Computed values

LiInSnTe₃Se [No. 1] was studied in PBE0-1/3, where its bulk modulus B0 equals 20 GPa.
PdIr₂Si₂ [No. 164] was studied in HSE06, where its bulk modulus B0 equals 216 GPa.
Within SevenNet-l3i5 (machine-learned potential), AlPO₃Se [No. 1] is found to have a bulk modulus B0 of 23 GPa.
ZrIrZnIn [No. 216] was studied in HSE06, where its bulk modulus B0 equals 157 GPa.
Within PBEsol, SrLaCuIn [No. 216] is found to have a bulk modulus B0 of 44 GPa.
Mg₂CdZnO₄ [No. 8] was studied in MACE-MPA-0+D3(BJ) (machine-learned potential), where its bulk modulus B0 equals 110 GPa.
LiLaTe2 [P-3m1] was studied in PET-OMat-S (machine-learned potential), where its bulk modulus B0 equals 28 GPa.
AgAuSn [No. 166] was studied in PET-MAD-S 1.6 (machine-learned potential), where its bulk modulus B0 equals 64 GPa.
Li₃CuCl₄ [No. 121] was studied in PBEsol, where its bulk modulus B0 equals 31 GPa.
Within PBEsol, BaCaZnCd [F-43m] is found to have a bulk modulus B0 of 29 GPa.
CaRuNiGa2 [I-4m2] was studied in SevenNet-l3i5 (machine-learned potential), where its bulk modulus B0 equals 85 GPa.
ZrSc2Pt3Pd3In3 [Imm2] was studied in PBEsol, where its bulk modulus B0 equals 155 GPa.